Computed values

Task: estimate the r2SCAN on r2SCAN+rVV10 geometries result for an O atom (in C3H7O; bonded to C, and to Si of the surface; accepting an H bond from O) of reacted iPrOH (split into C3H7O (on Si) and H (on O)) on dried amorphous SiO2, with strained, exposed Si and 1.4 free OH per nm² (coverage 0.69 per nm²) (remark: one small patch, and a learned potential made the glass; the surface is metastable, as it has a lower form; other products may be lower).
Answer: Bader charge on O in the ground state -1.38 e, Bader charge of O with the core hole (hole charge included) -0.78 e and Bader electrons gained by the adsorbate upon core-hole creation (overestimates the charge transfer) 0.18

Task: estimate the r2SCAN with half a core hole result for an O atom (neighbours Ga at 1.86 Å (which has 4 O), In at 2.13 Å (5 O), In at 2.23 Å (5 O), In at 2.31 Å (6 O); 2.62 Å from the defect) at an O vacancy (charge +2; the missing O was bonded to 1 In and 2 Ga; nearest metals Ga at 2.0 Å, In at 2.4 Å, Ga at 2.6 Å, Zn at 2.6 Å and In at 3.2 Å) in a-In–Ga–Zn–O with cation ratio In:Ga:Zn = 1:2:1 (broadened by 1 eV, energy scale aligned to the experimental peak of ZnO) (remark: such values missed their lab check; a learned potential made the glass; includes a lasting rearrangement of the glass).
Answer: O K-edge onset energy (σ = 0.25 Mb) 531.63 eV, center of mass of the O K-edge XAS spectrum between 528 and 548 eV 539.20 eV, O K-edge XANES peak energy (peak 1 of 2) 533.0 eV and photon energy of O K-edge absorption peak 2 of 2 540.8 eV

Task: estimate the r2SCAN-D4/SMD//B3LYP-D4 result for Si-Ge bond breaking by HF$_{2}$⁻(aq) in SiGe modeled as a SiH$_{2}$F-GeH$_{3}$ cluster (3 additional explicit H₂O, etchant at 1 mol L⁻¹, associative reaction path) (remark: this method missed its lab check; the change with temperature is unreliable; ωB97M-V's barriers for Ge and SiGe are far above those from measured etch rates).
Answer: log10(k$_{Eyring}$/s⁻¹) per bond at 80 °C with 1 mol/L etchant 4.9

Task: estimate the LAK + Boltzmann transport with a constant mean free path result for YRu$_{2}$Ge$_{2}$ (I4/mmm, tetragonal) (DFT-r2SCAN optimised crystal structure) (remark: not checked against measurements).
Answer: transverse orbital magnetoresistance ratio averaged over three axes for field times mean free path of 100 T nm 0.40 %, transverse orbital magnetoresistance ratio averaged over three axes for field times mean free path of 1000 T nm 16 %, longitudinal orbital MR ratio [ρ(B) − ρ(0)]/ρ(0) at Bℓ = 100 T nm, three-axis mean 0.14 % and longitudinal orbital MR ratio [ρ(B) − ρ(0)]/ρ(0) at Bℓ = 1000 T nm, three-axis mean 5.6 %

Q: What does CCSD(T)//ωB97X-D3(BJ) give for the gas-phase dissociative ionization e⁻ + NbOF3 → NbF3⁺ + O + 2 e⁻ (remark: not checked against measurements; some of this molecule's thresholds have a large triples correction)?
A: The thermochemical reaction threshold ΔE(0 K) is 16.21 eV.

Q: What does r2SCAN+rVV10 on rescaled rev-vdW-DF2 geometries give for Pd in place of one Ru atom 2.1 Å below the Ru(0001) surface (remark: the same calculation in rev-vdW-DF2 missed its lab check on pure metals)?
A: The E$_{f}$(Pd_Ru) with respect to solid Pd and Ru is 0.83 eV and the E$_{segr}$ from a like site at 4.2 Å depth to this site (negative if exothermic) is 0.35 eV.

Q: What does r2SCAN ΔSCF on r2SCAN+rVV10 geometries give for an O atom (bonded to H and C) of intact adsorbed EtCOOH on clean (110) surface of NiAl (surface concentration Γ = 1.08 nm⁻²) (remark: its lab check passed, but had no case like this)?
A: The O 1s core-level binding energy (CLBE, Fermi-level reference, aligned to one measured peak) is 533.69 eV.

Task: estimate the r²SCAN result for gold on the hafnium site (AuHf) in m-hafnium dioxide.
Answer: closest gold–oxygen distance, charge state -3 1.99 Å and Δr(Au) from the lattice site, q = -3 1.24 Å